Simulation summary

- monoclinic Al4PAs3 in Cm: PET-OMat-S+D3(BJ) (machine-learned potential) formation energy -0.44 eV per atom
- orthorhombic RuZrTi2O8 in Immm: r²SCAN (remark: doubtful: it includes the strain energy of another functional's geometry) formation energy -2.84 eV per atom
- monoclinic TaTiGe2Si2 in C2: LDA (remark: doubtful: it includes the strain energy of another functional's geometry) formation energy -0.49 eV per atom
- YAlO3 in R-3c: LDA (remark: doubtful: it includes the strain energy of another functional's geometry) formation energy -3.81 eV per atom; vs experiment: YAlO3 (perovskite, Pnma): formation enthalpy -1813.4 kJ/mol, or -3.7589 eV/atom (298 K)
- triclinic Si6C4SnGe in P1: GGA-PBEsol formation energy 0.23 eV per atom
- tetragonal In2La6CO in P4/mmm: r²SCAN (remark: doubtful: it includes the strain energy of another functional's geometry) formation energy -1.05 eV per atom
- MoSeTe in P63mc: rSCAN (remark: doubtful: it includes the strain energy of another functional's geometry) formation energy -0.50 eV per atom
- AuIn4 in Ccce: GGA-PBEsol (remark: doubtful: it includes the strain energy of another functional's geometry) formation energy -0.09 eV per atom
- antimony telluride, free-standing 2D crystal: GGA-PBEsol formation energy -0.04 eV per atom
- Cu2O in Pn-3m: GGA-PBEsol formation energy -0.41 eV per atom; vs experiment: formation enthalpy -168.6 kJ/mol (cuprite, 298 K)
- orthorhombic MoWTa in Fmm2: revPBE (remark: doubtful: it includes the strain energy of another functional's geometry) formation energy -0.05 eV per atom
- monoclinic Ga3TlGe4Te4 in Cm: PBE+D3(BJ) formation energy -0.14 eV per atom